Within DFT (r2SCAN), Ag2MgF4 (Cmmm) is found to have an electron density-of-states effective mass of 0.54 mₑ, a conduction band effective density of states Nc at 300 K of 9.9e+18 per cm³, an energy offset of the second conduction band from the first of 3.63 eV, a hole effective mass mp* of 1.6 mₑ, a valence band DOS mass of 4.6 mₑ and an effective density of states at the valence band edge at 300 K of 2.5e+20 per cm³.
Mn2PtSe6 (C2/m, monoclinic) was studied in r²SCAN+rVV10, where its mean Bader charge on manganese atoms equals 1.16 e, its mean Bader charge on platinum atoms equals 0.19 e and its mean Bader charge on selenium atoms equals -0.42 e.
C12H15N3S (P-1, triclinic) was studied in r²SCAN + SOC, where its SOC-induced valence-band spin splitting equals 0.00 meV, its linear spin-splitting coefficient for holes equals 0.00 eV Å, its spin-orbit-induced spin splitting in the conduction band equals 0.00 meV and its conduction-band spin-splitting coefficient α equals 0.00 eV Å.
AgZn2GaSe4 (I-42m) was studied in DFT (r2SCAN), where its slope of Eg versus pressure equals 61.7 meV/GPa, its computed dE_g/d ln V equals -3.82 eV, its computed rate of change of the minimum vertical gap with the natural logarithm of volume equals -3.82 eV and its bulk modulus equals 62.0 GPa.
Within DFT (r2SCAN), La2CoAgC (P4/mmm) is found to have a volume-normalised absorption cross-section of a small spherical particle in water over 400–700 nm of 21 μm²/μm³ and a volume-normalised absorption cross-section of a small spherical particle in water over 700–1350 nm of 7.2 μm²/μm³.
Within DFT (r2SCAN), Sr3Pt2P4 (C2/m) is found to have a CIE 1976 lightness of 66, an a* (CIELAB colour) of -2, a CIE b* of -3 and a colour coordinate C* (CIELAB) of 4.
Within r²SCAN+rVV10, SrAu3Bi3 (P6_3/m, hexagonal) is found to have a heat of formation of -0.37 eV/atom.
Within DFT (r2SCAN), SrLa2Pd (Cmcm, orthorhombic) is found to have a plasma frequency ωp of 2.16 eV, a root-mean-square Fermi velocity of 2.61 ×10⁵ m/s, a product of resistivity and mean free path of 30.2 ×10⁻¹⁶ Ω m², a lowest plasma frequency ωp of 1.82 eV, a maximum plasma frequency of 2.50 eV and a product of bulk resistivity and mean free path (ρ0λ) along the optimal axis of 23.5 ×10⁻¹⁶ Ω m².
Within r²SCAN+U, RaMn2F6 (P-31m) is found to have a volume per atom of 17.4 Å³ per atom.
BaSr4Ga2 (Cmmm) was studied in DFT (r2SCAN), where its volume per atom equals 42.1 Å³ per atom.
Cu8Au4Ge (Pmm2, orthorhombic) was studied in DFT (r2SCAN), where its mean ε2 over 800–2500 nm (interband only, no Drude term) equals 54.
TiNb6Ga (Amm2) was studied in DFT (r2SCAN), where its shear modulus equals 31.6 GPa, its modulus of elasticity in tension equals 89.0 GPa, its Poisson's coefficient ν equals 0.41, its calculated density equals 7.99 g/cm³, its bulk modulus equals 159 GPa and its A^U equals 0.58.